HSE06 ΔSCF on r²SCAN+rVV10 geometries run on α-cristobalite SiO2 (101) with silanol number α_OH = 4.9 nm⁻² (single silanols), surface Si atom (bonded to 3 O, and to Si of the adsorbate; 1.7 Å below the adsorbate-free surface's top heavy atom) beside reacted SiH2 (turned into H3OSi (with OH from the slab, on Si)), surface coverage 0.61 nm⁻² (remark: its lab check passed, but had no case like this; other products may be lower) finished: core-level Si 2p3/2 binding energy (from the vacuum level of the adsorbate-free surface, calibrated to one measured line) = 107.86 eV, core-level Si 2p3/2 binding-energy shift (relative to the substrate's own line) = -0.83 eV
HSE06 ΔSCF on r²SCAN+rVV10 geometries run on Cl-terminated Si(100)-(2×1) (one Cl per dimer atom), surface Si atom (bonded to Cl and 2 Si, and to S of the adsorbate; 1.9 Å below the adsorbate-free surface's top heavy atom; one of 2 alike) beside adsorbed atomic S, surface coverage 0.85 nm⁻² (remark: its lab check passed, but had no case like this; a bond of the surface opens) finished: core-level Si 2p3/2 binding energy (from the vacuum level of the adsorbate-free surface, calibrated to one measured line) = 106.37 eV, core-level Si 2p3/2 binding-energy shift (relative to the substrate's own line) = 1.30 eV